DFT results

Calculations on an H atom (neighbours Zn at 1.64 Å (which has 3 O), Zn at 1.84 Å (4 O); nearest O at 2.31 and 2.56 Å) at an O vacancy with one H 3.6 Å away (charge 0; as H on metal; the missing O was bonded to 1 In, 1 Ga and 2 Zn; the metals nearest to the vacant site are In at 2.0 Å, In at 2.0 Å, Zn at 2.1 Å, Ga at 2.6 Å and Zn at 3.3 Å) in amorphous mixed oxide of indium, gallium and zinc in the atomic proportions 1:1:2 with HSE06 on r²SCAN geometries (remark: a learned potential made the glass; it may ionize in a larger cell; this form is never the stable one in HSE06) yield a Ns↑ − Ns↓ in the atom's PAW sphere of 0.003 electrons.